First-principles data

HSE06 predicts that SnVS$_4$(110) (space group Imma) (9.8 Å thick) has a density of states within about 0.2 eV of the Fermi level of 0.096 states/eV per atom and a largest spin moment on one atom of 1.458 μB.

LDA predicts that ZrY$_2$Sb$_3$(001) (space group I4/mmm) (9.0 Å thick) has a density of states within about 0.2 eV of the Fermi level of 0.384 states/eV per atom.

PBEsol predicts that Co$_2$Ir$_2$Ru(10-10) (space group P-3m1) (4.6 Å thick) has a density of states within about 0.2 eV of the Fermi level of 1.450 states/eV per atom, a spin polarisation near the Fermi level of -35.63 % and a largest spin moment on one atom of 1.861 μB.

r2SCAN+SOC gives SnAu$_3$La$_3$Mg$_2$(010) (space group Amm2) (13.1 Å thick) a density of states within about 0.2 eV of the Fermi level of 0.741 states/eV per atom.

MS1 gives Pt$_7$V(100) (space group I4/mmm) (9.7 Å thick) a density of states within about 0.2 eV of the Fermi level of 1.034 states/eV per atom, a spin polarisation near the Fermi level of 6.63 % and a largest spin moment on one atom of 1.524 μB.

rev-vdW-DF2 gives RuLa(11-20) (space group P6$_3$/mmc) (7.3 Å thick) a density of states within about 0.2 eV of the Fermi level of 0.758 states/eV per atom.

r2SCAN gives the (010) surface of Ni5Si (space group Cmmm) (5.1 Å film) a density of states within about 0.2 eV of the Fermi level of 0.773 states/eV per atom, a spin polarisation near the Fermi level of -56.33 % and a largest spin moment on one atom of 0.471 μB.

r2SCAN predicts that Ga$_2$YLa(110) (space group P4/mmm) (20.5 Å thick) has a density of states within about 0.2 eV of the Fermi level of 0.522 states/eV per atom.

r2SCAN gives the (001) surface of Ti3Rh (space group Cmcm) (13.1 Å film) a density of states within about 0.2 eV of the Fermi level of 1.051 states/eV per atom.

HSE06 gives Ga$_2$ZnRuSc$_4$(10-10) (space group R-3m) (5.3 Å thick) a density of states within about 0.2 eV of the Fermi level of 0.479 states/eV per atom.

r2SCAN+rVV10 predicts that CrMo$_2$VN$_4$ (space group P-6m2) has a density of states within about 0.2 eV of the Fermi level of 0.449 states/eV per atom.

WC gives ScGeO(100) (space group P4/nmm) (3.7 Å thick) (remark: doubtful) a density of states within about 0.2 eV of the Fermi level of 0.489 states/eV per atom.

PBEsol predicts that Ir$_4$Ti$_4$Zr$_5$(110) (space group I4/m) (14.9 Å thick) has a density of states within about 0.2 eV of the Fermi level of 1.111 states/eV per atom.

LDA gives a (10-10) film of MgPd3Cu2 (about 7 Å thick ({211} on the underlying cubic axes)) a density of states within about 0.2 eV of the Fermi level of 0.310 states/eV per atom.

LDA predicts that SnV$_7$(100) (space group I4/mmm) (6.4 Å thick) has a density of states within about 0.2 eV of the Fermi level of 1.618 states/eV per atom.

r2SCAN+rVV10 gives Al$_4$CoIr$_2$(0001) (space group R-3m) (19.9 Å thick) a density of states within about 0.2 eV of the Fermi level of 0.500 states/eV per atom.

PBEsol gives a thin (010)-oriented layer of Pt$_5$Cr (thickness ≈ 12 Å, Ni substituted for the outermost Pt) a density of states within about 0.2 eV of the Fermi level of 1.349 states/eV per atom, a spin polarisation near the Fermi level of 51.07 % and a largest spin moment on one atom of 2.149 μB.

r2SCAN+SOC gives YScSb2 (space group P-3m1) a density of states within about 0.2 eV of the Fermi level of 0.170 states/eV per atom and a mean Fermi velocity of 4.684 10⁵ m/s.

r2SCAN predicts that a thin (010)-oriented layer of MoTaSi (~12 Å thick ({100} of the parent tetragonal lattice), outermost Ta replaced by V) has a density of states within about 0.2 eV of the Fermi level of 0.612 states/eV per atom, a spin polarisation near the Fermi level of 8.65 % and a largest spin moment on one atom of 1.925 μB.

HSE06 predicts that PtLaMg(100) (space group P4/nmm) (4.2 Å thick) has a density of states within about 0.2 eV of the Fermi level of 0.510 states/eV per atom.

LDA predicts that the (110) surface of Y2Ni3 (space group Cmce) (8.8 Å film) has a density of states within about 0.2 eV of the Fermi level of 0.824 states/eV per atom.

LDA predicts that La2AsSe (space group P4/mmm) has a density of states within about 0.2 eV of the Fermi level of 0.411 states/eV per atom and a mean Fermi velocity of 6.193 10⁵ m/s.

r2SCAN gives SnTa(001) (space group P2$_1$3) (10.8 Å thick) a density of states within about 0.2 eV of the Fermi level of 0.444 states/eV per atom.

LDA (VWN) predicts that AgCuAu2Sn2 (space group Immm) has a density of states within about 0.2 eV of the Fermi level of 0.340 states/eV per atom.